DFT results

Task: estimate the phonons alone in r2SCAN, at 300 K result for hexagonal AgCd7 (P-6m2, no. 187) (spin-orbit: if heavy).
Answer: r2SCAN electron-phonon resistivity at 300 K, SOC-corrected where applicable 8.02 μΩ cm and electron mean free path λ at 300 K (r2SCAN, with any SOC correction) 15.8 nm